crystal, space group, case, theory, remark, result
zinc-blende GaAs, F-43m, "Rh on Ga's site, charge +2", r²SCAN, -, Bader charge of As (mean over 4 atoms 2.4 Å from the defect's centre) -0.40 e; Bader charge of Ga (mean over 11 atoms 4.0 Å from the defect's centre) 0.65 e
bare monoclinic HfO2(001), -, "As atom (bonded to 3 H, and to Hf of the surface) of intact adsorbed AsH3, coverage 0.95 per nm²", r2SCAN on r2SCAN+rVV10 geometries, "the surface is metastable, as it has a lower form", "Bader charge of As (ground state) 0.68 e; Bader charge of As (with the core hole, counting its charge) 0.50 e; adsorbate's gain of Bader electrons with the core hole (which overstates the charge transfer) 0.23"